Computed values

DFT (LDA) run on monoclinic (P21/c) ZrO2 with Al on 12.5% of the cation sites, Si on 6.25% of the cation sites and compensating vacancies on 3.12% of the O sites, stress-free, one quasi-random Zr26Al4Si2O62 cell (remark: not checked against measurements) finished: mean optical permittivity = 4.92
RPBE at r2SCAN's lattice run on diamond cubic silicon [Fd-3m, no. 227], complex of substitutional C and Co at an interstitial site, orthorhombic C_2v center, charge q = 0 (remark: further local modes may be missing) finished: mean distance from C to 4 Si neighbours (for the defect's C, 64-site cell, one k-point) = 1.996 Å
rev-vdW-DF2//r2SCAN+rVV10 run on bare Cu(111), reaction C2H3O2* + H2 → AcOH + H* at a full inhibitor layer of acetic acid (bound by AcOH → C2H3O2* + ½ H2; 6.7 per nm²), 1.48 nm² cell (remark: r2SCAN+rVV10 missed its lab check on layers' densities and losses; other bonds change too) finished: reaction energy (from the separated reactants to the adsorbed products) = 0.15 eV, reaction energy (from the separated reactants to the separated products) = 0.68 eV, desorption energy of the gaseous product = 0.53 eV
DFT-r2SCAN run on InGaZnO4 (amorphous, low density, 5.53 g/cm³), Ga atom (bonded to 4 O; 2.51 Å from the defect) at an O vacancy holding two H (charge +2; as one H on metal and a hydroxyl; the missing O was bonded to 1 In and 2 Ga; nearest metals Ga at 1.7 Å, In at 2.2 Å, Ga at 2.5 Å, Zn at 3.0 Å and Ga at 3.5 Å) (remark: such values missed their lab check; a learned potential made the glass) finished: quadrupole coupling C_Q of ⁷¹Ga = 18.1 MHz, field-gradient asymmetry η = 0.20
HISS run on V_O with added S near the a-HfO2/a-In2O3 interface, a-HfO2 side of interface 1, d = 1.0 Å (remark: one site in one model; one charge is only metastable; the same calculation in HSE06 missed its lab check) finished: transition level above valence band of amorphous In2O3 (+2/+1) = 3.45 eV
optB88-vdW//rev-vdW-DF2 run on I loss from TaI2* to give TaI* and I* on the N-terminated (10-11) facet of epsilon-TaN (remark: the same calculation in rev-vdW-DF2 missed its lab check) finished: activation barrier from the adsorbed reactant = 0.05 eV
r2SCAN+rVV10 run on free-standing TiO2(001) thin film (rutile, P42/mnm, 3 cation layers), uncovered surfaces, symmetry kept fixed (remark: not checked against measurements; keeps its phase only while its symmetry is held; the k-mesh can miss a band edge) finished: ionisation energy (mean of both faces) = 5.68 eV, electron affinity (mean of both faces) = 3.90 eV, calculated band gap (counting any surface states) = 1.78 eV
PBEsol + dilute-defect thermodynamics run on titanium disilicide (TiSi2) [Cmcm, no. 63], 0.2 at.% Ti-rich (remark: the same calculation in r2SCAN missed its lab check on diffusion in compounds) finished: effective activation energy at 300 °C of diffusion by the Si vacancy, formation plus migration (along c) = 0.57 eV, effective activation energy at 300 °C of diffusion by the Si interstitial, formation plus migration (along c) = 6.05 eV
r2SCAN+rVV10 run on TiN(111), with a full layer of O in the places of the next N, and H on one O in three, reaction O-H* + MoO2Cl2 → O-MoO2Cl* + HCl (first ligand exchange), 0.93 nm² simulation cell (remark: not checked against measurements) finished: reaction energy (from the separated reactants to the separated products) = -0.26 eV, reaction energy (from the separated reactants to the separated products, at the best site found) = -0.31 eV, reaction energy (from the separated reactants to the adsorbed products, before desorption) = -0.72 eV, desorption energy of the gaseous product = 0.45 eV
detailed balance with unit sticking on r2SCAN+rVV10//rev-vdW-DF2 run on H2O adsorbed on Co(0001) (remark: the same calculation in rev-vdW-DF2 missed its lab check on binding energies) finished: log10 of the desorption rate constant in s⁻¹ (200 °C) = 9.6, log10 of the desorption rate constant in s⁻¹ (300 °C) = 10.4, log10 of the desorption rate constant in s⁻¹ (400 °C) = 11.0
optB88-vdW//r2SCAN+rVV10 run on hydroxylated α-cristobalite SiO2(101) (4.9 single silanols/nm²), reaction O-[C3H9Si]* + Ru(EtCp)2 → O-Ru(EtCp)* + [C3H9Si]EtCp (Ru(EtCp)2 = bis(ethylcyclopentadienyl)ruthenium) at a full inhibitor layer of (dimethylamino)trimethylsilane (bound by SiMe3(NMe2) + H* → SiC3H9* + C2H7N; 2.5 per nm²), less one molecule per cell,, 1.63 nm² periodic slab model (remark: not checked against measurements; a higher saddle may lie on the way; from a constrained structure, not a true saddle) finished: transition-state energy (relative to the separated reactants) = 2.34 eV, activation barrier (from the adsorbed state) = 3.46 eV
B3LYP-D4/C-PCM run on first intermediate in the aqueous cleavage of the Si-N bond of SiH-NH at a corner of the cage Si4(NH)6, whose other corners bear H (a cluster model of silicon nitride) by acid hydrolysis with H3O⁺, 3 further explicit waters, etchant at 1 mol/L, associative path; at this point: adduct finished: Si-N distance (bond to the leaving group) = 1.759 Å, Si-O distance (new bond) = 1.920 Å, angle between the new bond and the bond to the leaving group = 92 degrees
DFT-r2SCAN run on the asymmetric 46.8° grain boundary (1 -12 8)/(14 -3 2) (Σ19) in bcc Mo finished: excess volume per area = 0.26 Å, shortest Mo-Mo distance = 2.41 Å
optB88-vdW//r2SCAN+rVV10 run on bare Ru(0001), (benzene)(1,3-cyclohexadiene)ruthenium adsorbed on a full inhibitor layer of aniline (bound by aniline → C6H6N* + ½ H2; 1.9 per nm²), 1.57 nm² cell (remark: not checked against measurements) finished: molecular adsorption energy (negative if bound) = -1.10 eV
DFT-r2SCAN run on beta-Ga2O3 [C2/m], Ag on Ga's site, in its lowest form at each charge (remark: not checked against measurements) finished: transition level above valence band (0/-1) = 1.74 eV, pressure coefficient of the transition level's height above the valence band (0/-1) = 19 meV/GPa, pressure coefficient of the transition level's depth below the conduction band (0/-1) = 26 meV/GPa
RPBE//r2SCAN+rVV10 run on clean Si(001)-2×1, strained by +1.5% in its plane, reaction As (adatom) + Si (top layer) → As (top layer) + Si (adatom) (an adatom's exchange into the top layer), 2.44 nm² cell (remark: not checked against measurements; a bare dimer is flat rather than buckled in some state; a structure isn't fully relaxed; on this stretched face a flat dimer may be lower; the path was followed in a higher electronic state) finished: activation barrier = 1.30 eV, reverse barrier (from an intermediate) = 1.37 eV
PBEsol + Boltzmann transport with a constant mean free path run on YPd3S4 [Pm-3n], r2SCAN structure (remark: the same calculation in r2SCAN missed its lab check; the mean Hall coefficient's sign depends on the scattering that is assumed) finished: ordinary weak-field Hall coefficient at 295 K (negative if electron-like) = -0.477 ×10⁻¹⁰ m³/C
r2SCAN+rVV10 run on Sn adatom on free-standing 1L 1H-MoS2 with one V_Mo point defect, adatom at its binding site finished: Bader charge of Sn = 1.08 e, Hirshfeld moment of Sn = 0.00 μB, net spin moment = 0 μB, shortest Sn-S distance = 2.49 Å
vdW-DF2 run on InMe3 adsorbed on bare NiAl(110), coverage 1.08 per nm², reacted: split into InC2H6 (on Al and Ni) and CH3 (on Al and Ni), 1 In-C bond opened finished: shortest bond from adsorbate C to surface Al = 2.03 Å
r2SCAN with semicore states run on non-crystalline In–Ga–Zn oxide with [In]:[Ga]:[Zn] = 4:1:1, O atom (bonded to 2 In and 2 Zn at 1.93 to 2.29 Å), defect-free quenched configuration #1 (remark: such values missed their lab check; a learned potential made the glass) finished: quadrupole coupling C_Q of ¹⁷O = -2.10 MHz
DFT-r2SCAN run on amorphous gallium-zinc oxide (1:1 Ga:Zn), O atom (bonded to 1 Ga and 3 Zn; to 1 Ga and 2 Zn without the defect; 3.81 Å from the defect) at an O vacancy holding one H (charge -1; as H on metal; the missing O was bonded to 2 Ga and 2 Zn; nearest metals Ga at 1.3 Å, Zn at 1.8 Å, Zn at 2.1 Å, Zn at 3.2 Å and Zn at 3.4 Å) (remark: such values missed their lab check; a learned potential made the glass; metals trap two of the electrons, and in HSE06 such forms are almost never as stable as charge +1) finished: quadrupole coupling C_Q of ¹⁷O = 2.13 MHz, field-gradient asymmetry η = 0.62
DFT (LDA) run on orthorhombic Pca2₁ HfO2, (001)-oriented film, 0% biaxial strain (remark: not checked against measurements) finished: mean static permittivity (at fixed strain) = 21.1, static permittivity normal to the film (at fixed strain) = 20.9, mean optical permittivity = 5.16, static permittivity along the long axis a (at fixed strain) = 19.0, static permittivity along b (at fixed strain) = 23.5, static permittivity along the polar axis c (at fixed strain) = 20.9
r2SCAN+rVV10//rev-vdW-DF2 run on *SiCl3CH3 → *CH3 + *SiCl3 on the Si-terminated (111) facet of NiSi2 (remark: not checked against measurements) finished: reaction energy (each species adsorbed separately) = -0.94 eV
DFT-r2SCAN run on the Σ13 (431)[-111] symmetric tilt grain boundary in rock-salt MgO finished: radius of the largest interstitial hole, to the nearest nucleus = 2.02 Å
r2SCAN-D4//ωB97X-D3(BJ) run on gas-phase ion-pair formation e⁻ + CuCl(vtms) → Cu(vtms)⁺ (rearranged) + Cl⁻ + e⁻, vtms: vinyltrimethylsilane (remark: not checked against measurements) finished: thermochemical threshold energy at 0 K = 7.23 eV
DFT-PBEsol run on wurtzite-structure GaN with 8.33% of its cation sites occupied by Lu, 0 GPa, one Ga44Lu4N48 quasirandom supercell, spatially uniform +P to −P switching through P6_3/mmc (remark: not checked against measurements) finished: switching barrier = 393.9 meV per formula unit, energy of the reversed state relative to the start, with the dopants left in place = 0.0 meV per formula unit, spontaneous polarization (half the charge switched along c) = 128.5 μC/cm²
DD-RSH-CAM run on alpha-GeTe [R3m], interstitial Ag (remark: a lower state may be missing; spin-orbit coupling matters here, and is left out; less sure for a partly filled d or f shell; this method missed its lab check) finished: transition level above valence band (+1/-1) = 0.42 eV, transition level below conduction band (+1/-1) = 0.13 eV
TASK on r2SCAN+rVV10 geometries run on a shorted capacitor of wurtzite AlN (0001) between Pt(111) electrodes, 16 cation planes thick, fcc Pt strained to fit the film, abrupt single-domain model (remark: not checked against measurements; an electrode reconstructed) finished: out-of-plane electric field in the film (negative if it opposes the polarization) = 0.0 MV/cm
r2SCAN with semicore states run on amorphous indium-gallium oxide (3:1 In:Ga), O atom (bonded to 2 In and 1 Ga at 1.90 to 2.09 Å), defect-free quenched configuration #2 (remark: such values missed their lab check; a learned potential made the glass) finished: quadrupole coupling C_Q of ¹⁷O = 5.41 MHz
DFT-HSE06 run on zinc blende aluminum arsenide, substitutional Co impurity at the Al site, overall spin moment 2 μB when the defect charge is 0, 3 μB when it is -1 (remark: from an extrapolated curve; such values missed their lab check) finished: relaxation energy (charge 0, from the geometry of charge -1) = 0.09 eV, Huang Rhys factor (charge 0, from the geometry of charge -1) = 4.3
RPBE//r2SCAN+rVV10 run on (0001)-oriented β-Si3N4 with a mixed surface termination of F (6.0 per nm²) and NH (6.0 per nm²), etch step (*N)SiF3 + *Si-F → *N-*Si + SiF4(g), where the two that stay were already bonded before the step (SiF4 leaving, with a neighbour's F; once the site has reacted with 2 HF), in-plane supercell area: 1.50 nm2 (remark: r2SCAN+rVV10 missed its lab check on barriers; a higher saddle may lie on the way; the saddle covers only part of the step) finished: activation barrier = 2.15 eV, overall barrier (largest rise from any state to a later one, desorption included) = 2.15 eV
LC-ωPBE run on •N=Si2 center near the Si3N4 interface with polar Al0.25Ga0.75N surfaces, 5.5 Å into the amorphous Si3N4 from interface 1, the metal face, (0001), of Al0.25Ga0.75N against Si3N4, total charge 0, reaction: N• + H2 → N-H + H (remark: one path at one site in one model; an end point may not be fully relaxed; the path dips below its end; not checked against measurements) finished: reaction energy (final less initial state) = -1.15 eV